| Crystal | Symmetry | Theory | Result |
|---|---|---|---|
| rhombohedral RaCo₃V₂O₈(OH)₂ | R3̄m | HSE06 hybrid DFT | calculated smallest direct gap 3.82 eV; calculated band gap with SOC 3.69 eV |
| monoclinic C₈H₁₂N₂NiO₄S₂ | P2₁ | HSE06 hybrid DFT | calculated smallest direct gap 5.11 eV |